Computed values

Task: estimate the r2SCAN result for Bi₂MgO₄ in C2/m.
Answer: εs 27.6

Q: What does r2SCAN give for Ta₃B₄ in Immm (evaluated at temperature T = 300 K) (remark: metallic, and in good metals electrons carry most of the heat; the lattice part leaves out scattering by electrons, so may be too high)?
A: The electronic thermal conductivity κe at room temperature estimated using the Wiedemann-Franz law is 76 W/mK, the lattice thermal conductivity along the a axis is 70 W/mK, the lattice thermal conductivity κl in the b direction is 57 W/mK and the lattice thermal conductivity along the c axis is 45 W/mK.

Task: estimate the r2SCAN result for Ti₂CuSb₃ in P4̄m2.
Answer: minimum Cu–Sb interatomic distance 2.67 Å and minimum Ti–Sb interatomic distance 2.83 Å

Q: What does r2SCAN give for orthorhombic CuS in Cmcm?
A: The ħω_max is 56 meV.

Task: estimate the r2SCAN result for Mg3InGaO6 in R3m (at 600 K).
Answer: median velocity of phonons carrying heat along the worst-conducting direction 2.6 km/s and median τph (heat carriers, lowest-κ direction) 19 ps

Q: What does r2SCAN give for BaSrZn₂O₂Se₂ in P3m1?
A: The rms vibrational amplitude of barium along a single axis at T = 298 K is 0.103 Å, the rms vibrational amplitude of strontium along a single axis at T = 298 K is 0.098 Å, the rms vibrational amplitude of zinc along a single axis at T = 298 K is 0.109 Å, the rms vibrational amplitude of oxygen along a single axis at T = 298 K is 0.103 Å and the rms vibrational amplitude of selenium along a single axis at T = 298 K is 0.096 Å.

Q: What does r2SCAN give for ScInO₃ in R3̄?
A: The r.m.s. amplitude of thermal vibration of Sc along the c-axis at T = 298 K is 0.067 Å, the rms displacement of Sc perpendicular to c at 298 K is 0.063 Å, the r.m.s. amplitude of thermal vibration of In along the c-axis at T = 298 K is 0.066 Å, the rms displacement of In perpendicular to c at 298 K is 0.061 Å, the r.m.s. amplitude of thermal vibration of O along the c-axis at T = 298 K is 0.078 Å and the rms displacement of O perpendicular to c at 298 K is 0.072 Å.

Q: What does HSE06 give for MoO(P₂O₇) in C2/m?
A: The ε_inf is 3.52, the optical refractive index is 1.88, the optical birefringence is 0.254, the below-bandgap Fresnel reflectance is 0.093 and the electronic contribution to the polarizability is 14.4 Å³ per formula unit.

Task: estimate the r2SCAN result for CuBe₂GaSe₄ in I4̄2m.
Answer: r.m.s. amplitude of thermal vibration of Se along the c-axis at T = 298 K 0.084 Å and rms displacement of Se perpendicular to c at 298 K 0.083 Å

Q: What does r2SCAN give for CuIn₃P₂S₂ in P4̄m2?
A: The calculated bandgap is 0.29 eV.

Task: estimate the r2SCAN result for Lu₃IrO₇ in P2₁/m (remark: has imaginary modes).
Answer: lowest phonon frequency ω_min (imaginary shown as negative) -89 1/cm and phonon cutoff frequency 812 1/cm

Q: What does r2SCAN give for L12 ScGa₃?
A: The ħω_max is 33 meV.

Task: estimate the HSE06+SOC result for Pt3Ge in I4/mcm.
Answer: undoped electrical conductivity over relaxation time at room temperature 29 ×10¹⁸ per Ω m s, undoped electrical conductivity over relaxation time at 600 K 38 ×10¹⁸ per Ω m s and undoped electrical conductivity over relaxation time at 900 K 50 ×10¹⁸ per Ω m s

Q: What does r2SCAN give for Co₇NiSi₁₆ in Fm3̄m?
A: The rms Fermi velocity is 0.78 ×10⁶ m/s, the electronic density of states N(EF) for both spin directions is 0.28 per eV per atom, the λ is 0.33, the electron-phonon coupling parameter for transport is 0.32, the λtr-weighted median phonon energy is 34 meV and the phonon energy ħω below which 50% of the resistivity ρ(77 K) arises is 19 meV.

Q: What does r²SCAN+U give for K2UF6 in P-62m (at 300 K)?
A: The phonon thermal conductivity is 2.1 W/mK, the lattice thermal conductivity without isotope scattering is 2.1 W/mK, the phonon thermal conductivity κph in grains of size 100 nm is 1.8 W/mK, the lattice thermal diffusivity is 0.87 mm²/s, the volumetric heat capacity at constant volume is 2.42 MJ/(m³ K) and the heat-capacity-weighted anharmonic phonon linewidth as a percentage of frequency is 4.8.

Q: What does r2SCAN give for Sr₂MnS₃ in Pnma (evaluated at temperature T = 300 K)?
A: The median vg (heat carriers, highest-κ direction) is 1.8 km/s and the κ-weighted median phonon lifetime for transport along the most conductive direction is 5.8 ps.